First-principles data

Calculations on the aqueous cleavage of the Si-H bond of SiH2(GeH3)-H (a cluster model of SiGe) by OH⁻ with N(CH3)4⁺ (3 further explicit waters, etchant at 1 mol/L, its parts already together, associative path) with ωB97M-V/C-PCM//B3LYP-D4 (remark: this method missed its lab check; in ωB97M-V/SMD it lies below a neighboring minimum, so is no barrier from that side) yield a Gibbs energy ΔG of transition state 3 (hydrogen transfer step) with respect to infinitely separated reactants at 25 °C of 35.2 kJ/mol.

Calculations on the splitting of the Ta–N bond of TaO(OH)<sub>2</sub>-NHTaO(OH)<sub>2</sub> (a molecular model of the oxidised surface of tantalum nitride) on reaction with H<sub>3</sub>PO<sub>4</sub> in water (3 extra explicit H2O, [etchant] = 1 M, incoming ligand coordinates to the metal first) with ωB97M-V/SMD//B3LYP-D4 (remark: this method missed its lab check; no saddle was found, so a constrained structure stands in for it; includes the metal's uptake of water; the metal may hold too few waters; forms with a further bridge, which can be much lower, were left out) yield a Gibbs energy ΔG of the Ta–N bond-breaking transition state TS3 at 25 °C referenced to infinitely separated reactants of -112.3 kJ/mol.

Calculations on aqueous Ga-P scission with H<sub>3</sub>PO<sub>4</sub> as the etching species (Ga(OH)<sub>2</sub>(H<sub>2</sub>O)-PH<sub>2</sub> cluster for GaP) (microsolvated with 1 extra explicit H₂O, c(etchant) = 1 mol L⁻¹, new group adds to the metal first) with PBE0-D3(BJ)/SMD//B3LYP-D4 (remark: this method missed its lab check; in ωB97M-V/SMD it lies below a neighboring minimum, so is no barrier from that side; includes the metal's uptake of water; the metal may hold too few waters) yield a Gibbs energy ΔG of the Ga–P bond-breaking transition state TS3 at 25 °C referenced to infinitely separated reactants of -26.8 kJ/mol.

Calculations on the breaking of the Si-O bond in a cluster model of SiO<sub>2</sub>, SiF<sub>3</sub>-OSi(OH)<sub>3</sub>, by H<sub>3</sub>PO<sub>4</sub> with H<sub>3</sub>O⁺ participation in the aqueous phase (3 more waters included explicitly, 1 mol dm⁻³ etchant with its components already associated, proceeds associatively) with r2SCAN-D4/SMD//B3LYP-D4 (remark: this method missed its lab check; in ωB97M-V/SMD it lies below a neighboring minimum, so is no barrier from that side; a structure keeps a stray imaginary mode; the vibrations don't confirm a saddle) yield a Gibbs energy ΔG of transition state 3 (hydrogen transfer step) with respect to infinitely separated reactants at 25 °C of 37.3 kJ/mol.

Calculations on aqueous etching of the Ge-Ge bond of a corner Ge(OH)-Ge on a ten-atom germanium cage capped with H (a cluster model of a (111) germanium face) by HF<sub>2</sub>⁻ (associative pathway, 3 additional explicit waters, etchant concentration 1 mol/L) with LC-ωPBE-D3(BJ)/SMD//B3LYP-D4 (remark: this method missed its lab check; in ωB97M-V/SMD it lies below a neighboring minimum, so is no barrier from that side) yield a Gibbs free energy change at 25 °C from the separated reactants to the third transition state (2 H transfers) of 149.9 kJ/mol and a ΔG(TS4) vs. separated reactants (H transfer, 25 °C) of 142.2 kJ/mol.

Calculations on the aqueous oxidation of the Si-B bond of SiH2(OH)-BH3⁻ (a cluster model of boron-doped silicon) by H2SO5 (microsolvated by 3 additional waters, 1 M etchant with its components preassociated, oxidation via a stepwise route) with LC-ωPBE-D3(BJ)/SMD//B3LYP-D4 (remark: this method missed its lab check; in ωB97M-V/SMD it lies below a neighboring minimum, so is no barrier from that side) yield a Gibbs energy ΔG of transition state 3 (hydrogen transfer step) with respect to infinitely separated reactants at 25 °C of -3.8 kJ/mol.

Calculations on the breaking of the Ge-O bond by HF(aq) in germanium silicate modeled as the cluster GeF<sub>3</sub>-OSi(OH)<sub>3</sub> (associative pathway, 3 additional explicit waters, etchant concentration 1 mol/L) with LC-ωPBE-D3(BJ)/SMD//B3LYP-D4 (remark: this method missed its lab check; in ωB97M-V/SMD it lies below a neighboring minimum, so is no barrier from that side) yield a Gibbs energy ΔG of transition state 3 (hydrogen transfer step) with respect to infinitely separated reactants at 25 °C of -48.0 kJ/mol.

With ωB97M-V/C-PCM//B3LYP-D4, we obtain for the aqueous cleavage of the Si-H bond of Si(OSiH3)2(SiH3)-H (a cluster model of silicon's native oxide) by OH⁻ with N(CH3)4⁺ (3 further explicit waters, etchant at 1 mol/L, its parts already together, associative path) (remark: this method missed its lab check; in ωB97M-V/SMD it lies below a neighboring minimum, so is no barrier from that side) a Gibbs energy ΔG of transition state 3 (hydrogen transfer step) with respect to infinitely separated reactants at 25 °C of -4.3 kJ/mol.

Calculations on the aqueous cleavage of the Ge-O bond of Ge(OGeH3)2(OH)-OGeH3 (a cluster model of GeO2) by HF2⁻ (3 further explicit waters, etchant at 1 mol/L, associative path) with LC-ωPBE-D3(BJ)/SMD//B3LYP-D4 (remark: this method missed its lab check; no saddle was found, so a constrained structure stands in for it) yield a Gibbs energy ΔG of the Ge–O bond-breaking transition state TS3 at 25 °C referenced to infinitely separated reactants of 38.7 kJ/mol.

Calculations on cleavage of the Ge-Ge linkage in the Ge cluster model GeH(GeH<sub>3</sub>)(OH)-GeH<sub>3</sub> by aqueous HF together with H<sub>3</sub>O⁺ (3 more waters included explicitly, 1 mol dm⁻³ etchant with its components already associated, proceeds associatively) with PBE0-D3(BJ)/SMD//B3LYP-D4 (remark: this method missed its lab check; in ωB97M-V/SMD it lies below a neighboring minimum, so is no barrier from that side) yield a Gibbs energy ΔG of transition state 3 (hydrogen transfer step) with respect to infinitely separated reactants at 25 °C of 138.3 kJ/mol.

Calculations on the aqueous reaction Si(NH<sub>2</sub>)<sub>2</sub>(OH)-NHSiH<sub>3</sub> + F⁻ (Si–N cleavage, SiN_x cluster model) (associative pathway, 2 additional explicit waters, etchant concentration 1 mol/L) with DLPNO-CCSD(T)/CBS//B3LYP-D4 plus ωB97M-V/SMD solvation (remark: this method missed its lab check; in ωB97M-V/SMD it lies below a neighboring minimum, so is no barrier from that side) yield a G<sub>rel</sub> of the 3rd TS (Si–N bond scission with H transfer, T = 25 °C, zero at isolated reactants) of 64.4 kJ/mol.

Calculations on the aqueous cleavage of the Si-H bond of SiH3-H by water (helped by NH3) (3 further explicit waters, etchant at 1 mol/L, associative path) with DLPNO-CCSD(T)/CBS//B3LYP-D4 plus ωB97M-V/SMD solvation (remark: this method missed its lab check; in ωB97M-V/SMD it lies below a neighboring minimum, so is no barrier from that side) yield a Gibbs energy ΔG of transition state 3 (hydrogen transfer step) with respect to infinitely separated reactants at 25 °C of 89.7 kJ/mol.

Calculations on neutral aqueous hydrolysis of SiF<sub>3</sub>–Ge(SiH<sub>3</sub>)<sub>3</sub> (a cluster mimicking SiGe) at the Si–Ge bond (associative reaction in pure water with 3 more waters included explicitly) with ωB97M-V/C-PCM//B3LYP-D4 (remark: this method missed its lab check; in ωB97M-V/SMD it lies below a neighboring minimum, so is no barrier from that side) yield a Gibbs energy ΔG of transition state 3 (hydrogen transfer step) with respect to infinitely separated reactants at 25 °C of 46.3 kJ/mol.

With PBE0-D3(BJ)/SMD//B3LYP-D4, we obtain for the aqueous oxidation of the Si-Si bond of Si(OH)-Si at a corner of a ten-atom cage cut from silicon and capped with H, as on a (111) face (a cluster model of silicon) by H2O2 with NH3 (3 further explicit waters, etchant at 1 mol/L, its parts already together, multistep oxidation) (remark: this method missed its lab check; no saddle was found, so a constrained structure stands in for it) a Gibbs energy of the third transition state relative to the separated reactants (Si-O forms, O-O breaks and H transfer, 25 °C) of 68.1 kJ/mol.

Calculations on the splitting of the Mo–N bond of MoO<sub>2</sub>(OH)-NHMoO<sub>2</sub>OH (a molecular model of the oxidised surface of molybdenum nitride) on reaction with H<sub>3</sub>PO<sub>4</sub> in water (3 extra explicit H2O, [etchant] = 1 M, incoming ligand coordinates to the metal first) with PBE0-D3(BJ)/SMD//B3LYP-D4 (remark: this method missed its lab check; no saddle was found, so a constrained structure stands in for it; includes the metal's uptake of water; the metal may hold too few waters; forms with a further bridge, which can be much lower, were left out) yield a Gibbs energy ΔG of the Mo–N bond-breaking transition state TS3 at 25 °C referenced to infinitely separated reactants of -21.9 kJ/mol.

Calculations on the aqueous cleavage of the Si-O bond of SiF3-OSi(OH)3 (a cluster model of SiO2) by water (1 further explicit water, in pure water, associative path) with r2SCAN-D4/SMD//B3LYP-D4 (remark: this method missed its lab check; the vibrations don't confirm a saddle) yield a Gibbs energy ΔG of transition state 3 (hydrogen transfer step) with respect to infinitely separated reactants at 25 °C of 41.3 kJ/mol.